First-principles data

ZrRuSn (P-62m, #189), on the lattice of ZrRuAl by HSE -> net magnetic moment 0.06 μB per atom
AgCuF6 (R-3, #148), -1.2% biaxial strain in the (11-20) plane by r²SCAN -> net magnetic moment 0.00 μB per atom
LaBiFeAlO6 (R3, #146) by rMGGAC (remark: not the ground state) -> net magnetic moment 0.50 μB per atom
ZrMn2O6 (P-31m, #162), on the lattice of TiMn2O6 by r²SCAN -> net magnetic moment 0.67 μB per atom
Mn3ZnC (Pm-3m, #221), +1.2% biaxial strain in the (110) plane by GGA-PBEsol -> net magnetic moment 1.20 μB per atom [observed: unstrained Mn3ZnC (cubic perovskite, Pm-3m): saturation moment per atom 0.942 μB (ferromagnetic cubic phase, extrapolated from 231 K)]
corundum V2O3 (R-3c, #167), -3% biaxial strain in the (10-10) plane by MGGAC -> net magnetic moment 0.80 μB per atom
Fe4Al3 (I4/mmm), +3% uniaxial strain along [001] by v2-sregTM -> net magnetic moment 1.25 μB per atom
MnFe2Co3 (P4/mmm), +2.4% biaxial strain in the (110) plane, other dimensions held by TM -> net magnetic moment 2.33 μB per atom
MnIr2Al3 (P4/mmm, #123) by AM05 -> net magnetic moment 0.26 μB per atom
V3SnO8 (Immm, #71) by optB86b-vdW+U -> net magnetic moment 0.25 μB per atom
CuFePtNi3 (P4mm, #99) by BEEF-vdW -> net magnetic moment 0.76 μB per atom
HfMnAu4 (P4/mmm, #123), at 8 GPa by r²SCAN -> net magnetic moment 0.69 μB per atom
TaCo3Zn2 (P4/mmm, #123) by r²SCAN -> net magnetic moment 0.60 μB per atom
Mn2CdHgS3Se (Pm) by SCAN0 (remark: not the ground state) -> net magnetic moment 1.25 μB per atom
Cs3CuF6 (P-1, #2), at 6 GPa by HSE -> net magnetic moment 0.20 μB per atom
Hf2CrN3 (Immm, #71), -0.75% biaxial strain in the (001) plane by OFR2 -> net magnetic moment 0.41 μB per atom
Co3Pd (Immm, #71) by GAM -> net magnetic moment 1.50 μB per atom
CrAl (Cmcm) by LDA -> net magnetic moment 0.00 μB per atom
Ca2ScRuO6 (Fm-3m, #225) by LDA (remark: not the ground state) -> net magnetic moment 0.11 μB per atom
L12 Mn3Ge (Pm-3m, #221), -2% biaxial strain in the (001) plane by GGA-PBEsol -> net magnetic moment 1.24 μB per atom [observed: unstrained Mn3Ge (D0_22, I4/mmm): saturation moment per atom 0.23 μB (298 K, composition Mn3.4Ge)]
CoNi3In4 (Im-3m, #229) by r²SCAN -> net magnetic moment 0.21 μB per atom
CeZrPd2Sb2 (P-3m1, #164) by PBEsol+SOC (remark: not the ground state) -> net magnetic moment 0.08 μB per atom
NiNO2F6 (Cmmm, #65), at 1.5 GPa by HSE06+D3(BJ) -> net magnetic moment 0.10 μB per atom
CrIr3 (P2/m, #10) by GGA-PBEsol (remark: not the ground state; doubtful: it relaxed to a cell whose proportions differ from the given one's by over 8%) -> net magnetic moment 0.00 μB per atom